transition-state theory on HSE06-D3(BJ)//r2SCAN+rVV10 with a ωB97M-V cluster correction gives the reaction SiCl2(g) + Cl* → SiCl3* (insertion in a surface bond) at a surface Si atom that is rebonded to a step on Cl-covered Si(001)-2×1 with rebonded SB steps (4.73 nm² cell) (remark: not checked against measurements) a log10 of the rate constant in s⁻¹ from the adsorbed state at 800 °C of 9.8 and a log10 of the rate constant in s⁻¹ from the adsorbed state at 1000 °C of 10.3.